interstitial oxygen in amorphous gallium zinc oxide (Ga:Zn = 1:2), at a site where it rests at charge 0 as a peroxide ion, with O bonded to Zn at 1.97 Å, Ga at 2.21 Å, Zn at 2.24 Å, and O bonded to Zn at 1.93 Å, Zn at 2.00 Å, Fermi level at the conduction band minimum, against ½O2 by HSE06 (remark: a learned potential made the glass; not checked against measurements, and a related check on crystals missed; one site in one model) => formation energy (charge 0) 1.00 eV